DFT results

Formula; Symmetry; System; Method; Remark; Result
Sr3PbO4; Pm-3m; -; PBEsol+U; -; "hole mass (harmonic mean over directions) 0.161 m_e; shear modulus (Hill average) 54.20 GPa; Young's modulus (Hill average) 137.0 GPa; elastic constant C11 184.3 GPa; elastic constant C12 52.61 GPa"
C7H11NO5; No. 2; +1% [010] uniaxial strain; r2SCAN+D3(BJ); doubtful; hole mass (harmonic mean over directions) 6.769 m_e
In4GaScN6; No. 143; -; DFT-PBEsol; -; hole mass (harmonic mean over directions) 0.453 m_e
Cs2PdF6; No. 225; -; DFT-PBEsol; doubtful; hole mass (harmonic mean over directions) 5.585 m_e
LaAlSiO5; No. 15; -; TASK; doubtful; hole mass (harmonic mean over directions) 3.272 m_e
KCO2H; Cmcm; -; DFT-PBEsol; -; "hole mass (harmonic mean over directions) 2.276 m_e; median energy of the optical transitions 11.89 eV"
Na2TaNbO6; Imm2; -; DFT-HSE06; doubtful; hole mass (harmonic mean over directions) 1.553 m_e
HfW2Se8; No. 164; -; AK13; -; hole mass (harmonic mean over directions) 0.791 m_e
ordered In0.25Al0.75Sb0.25As0.75; No. 156; -; DFT (LDA); doubtful: the gap is so narrow that the bands may be inverted; hole mass (harmonic mean over directions) 0.129 m_e
Sr2HfSnO6; C2/m; -; DFT-r2SCAN; doubtful; hole mass (harmonic mean over directions) 2.016 m_e
Cd2InSbO6; No. 146; -; DFT-PBEsol; -; hole mass (harmonic mean over directions) 2.271 m_e
2H-WTe2; P63/mmc; at 4 GPa; LAK; doubtful; hole mass (harmonic mean over directions) 0.410 m_e